| crystal | case | method | remark | result |
|---|---|---|---|---|
| tetragonal STO | Pd(Ti) center, charge -2, spin 1, about Ci symmetry, nucleus: Ti with 6 O at 1.80 to 2.02 Å, 3.89 Å from the atom with the most spin, mean of 2 alike | PBEsol on HSE06 geometries | not checked against measurements; some of the distortion may be the host's own | quadrupole coupling eQVzz/h of ⁴⁷Ti -26.3 MHz |
| aqueous cleavage of the Si-H bond of Si(OH)-H on an edge of a ten-atom cage cut from silicon and capped with H, as on a (100) face (a cluster model of silicon) by F⁻ with NH4⁺ | 3 further explicit waters, etchant at 1 mol/L, its parts already together, associative path | LC-ωPBE-D3(BJ)/SMD//B3LYP-D4 | this method missed its lab check | Gibbs energy barrier at 25 °C (largest rise from the reactants or any minimum reached first) 78.5 kJ/mol; log10 of the Eyring rate per bond in s⁻¹ (25 °C, 1 mol/L of preassociated etchant) -1.0 |